Calculated properties

| Formula | Symmetry | Theory | Result |
|---|---|---|---|
| monoclinic HgUO<sub>2</sub>(TeO<sub>3</sub>)<sub>2</sub> | C2/m, #12 | r2SCAN+rVV10 | electron mass in a direction 19° away from the perpendicular to the b–c plane 44 m_0 |
| tetragonal KSrOsO4 | I4mm, no. 107 | DFT (r2SCAN) | ab-plane effective electron mass 0.53 m_0 |
| orthorhombic U(PO<sub>4</sub>)(OH) | Cmce, #64 | r2SCAN+U | electron effective mass m<sub>e</sub>* along the a direction 8.1 m_0; electron effective mass along c 43 m_0 |
| trigonal CsCaErBr<sub>6</sub> | P312, #149 | r2SCAN+rVV10 | ab-plane effective electron mass 3.6 m_0; electron effective mass along c 5.4 m_0 |
| orthorhombic RuOF<sub>3</sub> | P2<sub>1</sub>2<sub>1</sub>2<sub>1</sub>, #19 | DFT (r2SCAN) | electron effective mass along c 6.1 m_0; m<sub>e</sub>* along b 11 m_0; electron effective mass m<sub>e</sub>* along the a direction 13 m_0 |
| Sc2O2IBr | C2/m | r2SCAN+rVV10 | electron effective mass along c 0.98 m_0; m<sub>e</sub>* along b 2.3 m_0 |
| Na2Sb4O7 | C2/c | DFT (r2SCAN) | conduction-band effective mass at 12° from the c axis 0.88 m_0; m<sub>e</sub>* along b 1.2 m_0; electron mass in a direction 12° away from the perpendicular to the b–c plane 1.7 m_0 |
| monoclinic Bi<sub>14</sub>O<sub>20</sub>(SO<sub>4</sub>) | Cm, #8 | DFT (r2SCAN) | m<sub>e</sub>* along b 0.49 m_0; effective electron mass at 19° to the ab-plane normal 1.0 m_0; effective mass m<sub>n</sub>* for electrons 19° away from the a axis 1.3 m_0 |
| trigonal Rb<sub>2</sub>CrAgH<sub>6</sub> | P-3m1, #164 | DFT (r2SCAN) | electron effective mass along c 0.45 m_0 |
| NASICON-type RbZr<sub>2</sub>(AsO<sub>4</sub>)<sub>3</sub> | - | DFT (r2SCAN) | ab-plane effective electron mass 5.7 m_0; electron effective mass along c 4.9 m_0 |
| trigonal Pu<sub>2</sub>O<sub>2</sub>S | P-3m1, #164 | DFT (r2SCAN) | ab-plane effective electron mass 7.7 m_0; electron effective mass along c 1.9 m_0 |
| triclinic C<sub>10</sub>H<sub>11</sub>NO<sub>3</sub>S | P-1, #2 | r2SCAN+rVV10 | electron effective mass along a direction 4° from [1−10] 24 m_0 |
| triclinic C<sub>26</sub>H<sub>20</sub>N<sub>4</sub>O<sub>18</sub>Tb<sub>2</sub> | P-1, #2 | r2SCAN+rVV10 | effective mass of electrons at an angle of 2° to the crystallographic b axis 5.6 m_0; electron mass in a direction 5° away from the perpendicular to the b–c plane 11 m_0; conduction-band effective mass at 13° from the c axis 12 m_0 |
| monoclinic Ge<sub>2</sub>SeS<sub>3</sub> | Cm, #8 | r2SCAN+rVV10 | electron mass in a direction 18° away from the perpendicular to the b–c plane 0.50 m_0; conduction-band effective mass at 18° from the c axis 0.68 m_0; m<sub>e</sub>* along b 0.69 m_0 |
| rhombohedral Na<sub>2</sub>BiPaO<sub>6</sub> | R3, #146 | DFT (r2SCAN) | ab-plane effective electron mass 1.3 m_0; electron effective mass along c 0.94 m_0 |
| trigonal KMgInBr<sub>6</sub> | P-31c, #163 | r2SCAN+rVV10 | ab-plane effective electron mass 0.73 m_0; electron effective mass along c 1.3 m_0 |
| monoclinic KMgAlSb<sub>2</sub> | C2/m, #12 | r2SCAN+rVV10 | m<sub>e</sub>* along b 0.11 m_0; effective mass m<sub>n</sub>* for electrons 14° away from the a axis 1.4 m_0; effective electron mass at 14° to the ab-plane normal 3.8 m_0 |
| Na2LiPuBr6 | R3 | r2SCAN+rVV10 | electron effective mass along c 28 m_0 |
| rhombohedral K<sub>4</sub>Na<sub>3</sub>AgCl<sub>8</sub> | R-3m, #166 | r2SCAN+rVV10 | ab-plane effective electron mass 0.45 m_0; electron effective mass along c 0.47 m_0 |
| tetragonal CaCuN | P4<sub>2</sub>/mmc, #131 | DFT (r2SCAN) | ab-plane effective electron mass 0.24 m_0; electron effective mass along c 0.50 m_0 |
| tetragonal NaLiPdF<sub>6</sub> | P4<sub>2</sub>nm, #102 | DFT (r2SCAN) | ab-plane effective electron mass 2.7 m_0 |
| monoclinic BaAgBiTe<sub>3</sub> | P2<sub>1</sub>/m, #11 | r2SCAN+rVV10 | m<sub>e</sub>* along b 0.13 m_0; effective mass m<sub>n</sub>* for electrons 5° away from the a axis 0.44 m_0; effective electron mass at 5° to the ab-plane normal 5.7 m_0 |
| Cs2Ag2ZrSe4 | C222 | r2SCAN+rVV10 | electron effective mass m<sub>e</sub>* along the a direction 0.49 m_0; electron effective mass along c 0.72 m_0; m<sub>e</sub>* along b 0.75 m_0 |
| triclinic C<sub>14</sub>H<sub>18</sub>N<sub>2</sub>O<sub>5</sub> | P-1, #2 | r2SCAN+rVV10 | effective mass m<sub>n</sub>* for electrons 2° away from the a axis 2.4 m_0; electron effective mass at 4° from the normal to the ac plane 4.3 m_0 |
| rhombohedral Tl<sub>2</sub>MgHfO<sub>6</sub> | R3, #146 | DFT (r2SCAN) | ab-plane effective electron mass 0.31 m_0; electron effective mass along c 0.37 m_0 |
| orthorhombic Rb2USe2S2 | Immm, no. 71 | r2SCAN+rVV10 | electron effective mass m<sub>e</sub>* along the a direction 1.3 m_0; m<sub>e</sub>* along b 8.7 m_0 |
| monoclinic Tl<sub>2</sub>CrO<sub>4</sub> | C2/m, #12 | DFT (r2SCAN) | m<sub>e</sub>* along b 1.1 m_0; electron effective mass m<sub>e</sub>* along the a direction 3.7 m_0; m<sub>e</sub>* (⊥ ab) 35 m_0 |
| tetragonal BaMgS<sub>2</sub> | P4/nmm, #129 | r2SCAN+rVV10 | ab-plane effective electron mass 0.40 m_0; electron effective mass along c 0.68 m_0 |
| K2RuONI5 | Pnma | r2SCAN+rVV10 | m<sub>e</sub>* along b 0.78 m_0; electron effective mass along c 0.84 m_0; electron effective mass m<sub>e</sub>* along the a direction 1.3 m_0 |
| triclinic C<sub>22</sub>H<sub>42</sub>Si<sub>2</sub> | P-1, #2 | r2SCAN+rVV10 | electron effective mass m<sub>e</sub>* along the a direction 2.3 m_0; electron effective mass at 24° from the normal to the ac plane 37 m_0 |
| monoclinic Mn<sub>3</sub>O<sub>4</sub>F<sub>2</sub> | C2/m, #12 | r2SCAN+U | m<sub>e</sub>* along b 0.67 m_0; electron effective mass m<sub>e</sub>* along the a direction 1.5 m_0; electron effective mass along c 11 m_0 |
| triclinic C<sub>14</sub>H<sub>8</sub>Cl<sub>2</sub>N<sub>2</sub>O<sub>4</sub> | P-1, #2 | r2SCAN+rVV10 | electron effective mass m<sub>e</sub>* along the a direction 12 m_0 |